DFT results

HSE06@PBE predicts that RbAlBr4 (P21/c) has a calculated smallest direct gap of 3.864 eV.

DFT (LDA) predicts that GeHf2C2Sn (P3m1) has a formation energy of 0.16 eV per atom.

RPBE predicts that Ir2PtNiSi4 (#6) (+2.4% strain applied along the [100] axis) has a density of states within about 0.2 eV of the Fermi level of 0.280 states/eV per atom.

DFT (PBEsol) gives Zn7S6Se (#44) ((001) plane strained biaxially by -1.5%, remaining dimensions unchanged) a hole mass (harmonic mean over directions) of 0.397 m_e, an energy relative to the unstrained cell of 5.225 meV/atom and a mean in-plane stress, positive in tension of -2.692 GPa.